Within LDA, perovskite SrTiO3 with 1 Y for Sr and 1 Al for Ti in 8 formula units (one quasi-random cell, stress-free) (remark: not checked against measurements) is found to have an energy relative to 0.875 perovskite SrTiO3 + 0.125 perovskite YAlO3 of 88.6 meV per formula unit.